First-principles data

HgMgSe2 in #115, Se-on-Hg antisite by r²SCAN+rVV10 with HSE06 band edges -> transition level above valence band (+2/+1) 0.35 eV, transition level below conduction band (+2/+1) 1.16 eV, transition level above valence band (+1/0) 0.54 eV, transition level below conduction band (+1/0) 0.98 eV, transition level above valence band (0/-2) 1.39 eV, transition level below conduction band (0/-2) 0.12 eV
(110)-oriented Sr4LiSi4N8F surface in #104, terminated by half a plane of N over Si, from the bulk band edges by HSE -> electron affinity 1.10 eV
(011)-oriented C3H4KN3OS3 surface in #2, terminated by H (out of HN) over S (out of HS), H (out of HS), N (out of HN) and C by r²SCAN+rVV10 -> outer atoms move out from slab middle (H) 0.04 Å
PrY3S6 in P21/m, (30-1) surface, ending in S over 2 S by r²SCAN -> surface energy 0.67 J/m²
CuBaSF in #129, F-site vacancy by r²SCAN with HSE06 band edges -> emission width at 300 K (hole capture at charge 0) 0.44 eV
BaNi2Ge2 in I4/mmm, (101) surface, ending in half a plane of Ba over Ni by r²SCAN -> tensile surface stress averaged over directions 0.6 N/m
(100)-oriented La3CaO4Se3 surface in #38, terminated by LaO over Se and, on the other side, terminated by LaOSe over LaO by r²SCAN -> mean surface energy 0.67 J/m², mean tensile surface stress averaged over directions 0.8 N/m
ScInSe2 in R3m, interstitial Sc, in the growth that favours it most by r²SCAN+rVV10 with HSE06 band edges (remark: further charges may be stable) -> formation energy with Fermi level at valence band top (charge +3) 2.61 eV, formation energy with Fermi level at valence band top (charge +2) 2.56 eV, formation energy with Fermi level at valence band top (charge +1) 2.02 eV, formation energy with Fermi level at valence band top (charge 0) 2.42 eV
diamond-cubic Si, diffusion of the Ga_Si-V_Si complex, 1- charge state, unpaired electrons: 2 by r²SCAN -> migration barrier (in all three dimensions) 1.19 eV, top of the highest hop in which the guest moves 0.19 eV
(011)-oriented C10H8CoN6O4S2 surface in #2, terminated by half a plane of S over half a plane of CN, half a plane of Co, half a plane of CN, half a plane of S and HO by r²SCAN+rVV10 -> moment within spheres of topmost atoms (Co) 2.33 μB
Zr3SnO8 in P-43m, (211) surface, ending in half a plane of O over O, ZrSnO (out of ZrSnO2) and 2 Zr, from the bulk band edges by r²SCAN -> electron affinity 3.34 eV
(510)-oriented Ni7Co3 surface in #12, terminated by Ni7Co3 over Ni7Co3 by r²SCAN -> outer atoms move out from slab middle (Co) -0.04 Å, outer atoms move out from slab middle (Ni) -0.04 Å